Computed values

amorphous In-Ga oxide (In:Ga = 1:2), O atom (bonded to 3 Ga; 3.55 Å from the defect) at an O vacancy (charge 0; the missing O was bonded to 2 In and 2 Ga; nearest metals Ga at 1.5 Å, In at 1.8 Å, In at 2.2 Å, Ga at 2.5 Å and Ga at 3.7 Å)
functional: DFT-r2SCAN
remark: such values missed their lab check; a learned potential made the glass
¹⁷O C_Q: 6.03 MHz
electric-field-gradient (EFG) asymmetry η: 0.28

amorphous In-Ga-Zn oxide (In:Ga:Zn = 2:1:2), O atom (bonded to 2 In and 2 Ga; 2.72 Å from the defect) at an O vacancy with one H 3.2 Å away (charge -1; as H on metal; the missing O was bonded to 1 In, 1 Ga and 2 Zn; the metals nearest to the vacant site are Ga at 1.5 Å, In at 1.9 Å, Zn at 2.2 Å, In at 3.0 Å and In at 3.6 Å)
functional: DFT-r2SCAN
remark: such values missed their lab check; a learned potential made the glass; metals trap two of the electrons, and in HSE06 such forms are almost never as stable as charge +1
¹⁷O C_Q: -2.72 MHz
electric-field-gradient (EFG) asymmetry η: 0.85

amorphous In-Ga-O with In:Ga = 2:1, O atom (bonded to 4 In at 2.09 to 2.52 Å), defect-free, melt-quenched sample 3
functional: r²SCAN with semicore states
remark: such values missed their lab check; a learned potential made the glass
¹⁷O C_Q: 3.34 MHz

amorphous In-Ga-Zn-O (In:Ga:Zn = 1:3:6), O atom (bonded to 2 In and 2 Zn; 2.55 Å from the defect) at interstitial H (charge +1; as a hydroxyl; nearest metals Zn at 2.3 Å, Zn at 2.4 Å, Zn at 2.5 Å, Zn at 2.6 Å and In at 2.8 Å)
functional: DFT-r2SCAN
remark: such values missed their lab check; a learned potential made the glass; includes a lasting rearrangement of the glass
¹⁷O C_Q: 2.23 MHz
electric-field-gradient (EFG) asymmetry η: 0.51

amorphous In-Ga-Zn-O (In:Ga:Zn = 1:4:1), O atom (bonded to 2 In and 2 Ga; 2.99 Å from the defect) at an O vacancy holding one H (charge -1; as H on metal; the missing O was bonded to 2 Ga and 1 Zn; nearest metals Ga at 1.5 Å, Ga at 1.5 Å, Zn at 2.1 Å, Zn at 3.5 Å and Zn at 3.6 Å)
functional: DFT-r2SCAN
remark: such values missed their lab check; a learned potential made the glass; metals trap two of the electrons, and in HSE06 such forms are almost never as stable as charge +1; the sign means little, as η is near 1
¹⁷O C_Q: 4.31 MHz
electric-field-gradient (EFG) asymmetry η: 0.90

amorphous In-Zn-O with In:Zn = 2:1, O atom (bonded to 3 In; to 3 In and 1 Zn without the defect; 2.75 Å from the defect) at an O vacancy (charge 0; the missing O was bonded to 3 In; nearest metals In at 1.7 Å, In at 2.3 Å, In at 2.5 Å, In at 3.0 Å and In at 3.2 Å)
functional: LAK on r²SCAN geometries
remark: such values missed their lab check; a learned potential made the glass; the structure isn't a minimum in HSE06
¹⁷O C_Q: 3.92 MHz

amorphous In-Ga oxide (In:Ga = 1:5), O atom (bonded to 1 In and 2 Ga; 3.23 Å from the defect) at an O vacancy holding two H (charge 0; as two H on metals; the missing O was bonded to 3 Ga; nearest metals Ga at 1.9 Å, Ga at 1.9 Å, Ga at 2.1 Å, Ga at 3.1 Å and Ga at 3.6 Å)
functional: LAK on r²SCAN geometries
remark: such values missed their lab check; a learned potential made the glass
¹⁷O C_Q: 4.65 MHz

amorphous Ga-Zn-O with Ga:Zn = 1:2, O atom (bonded to 1 Ga and 3 Zn at 1.84 to 2.09 Å) (the higher in coupling of 2 such), defect-free, melt-quenched sample 5
functional: r²SCAN with semicore states
remark: such values missed their lab check; a learned potential made the glass
¹⁷O C_Q: -2.70 MHz